Computed values

* tetragonal Ca3Ru6Al2Ge4 [I4/mmm, #139]: r2SCAN net spin moment 0.00 Bohr magnetons per atom
* triclinic SrMn4O5 [P-1, #2]: r2SCAN+U net spin moment 0.00 Bohr magnetons per atom
* orthorhombic MgBeF4 [Pmn2_1, #31]: PBE net spin moment 0.00 Bohr magnetons per atom
* rhombohedral Pd3V2F12 [R-3, #148]: r2SCAN+U net spin moment 0.12 Bohr magnetons per atom
* hexagonal KPbSb [P6_3mc, #186]: HSE06 net spin moment 0.00 Bohr magnetons per atom
* monoclinic Li11Fe2N7 [C2, #5]: r2SCAN net spin moment 0.00 Bohr magnetons per atom
* hexagonal ErSF [P6_3mc, #186]: PBE (remark: 4f moments left out) net spin moment 0.00 Bohr magnetons per atom
* orthorhombic BiMn2O2(PO4) [Pnma, #62]: r2SCAN+U net spin moment 0.00 Bohr magnetons per atom